DFT results

crystal & case & theory & distance from Al to P (the 4 nearest P) [Å] & stretching force constant between Al and P (the 4 nearest P) [eV/Å²] \\
\hline
cubic BP & substitutional Al impurity at the B site, neutral & HSE06 & 2.20 & 14.8 \\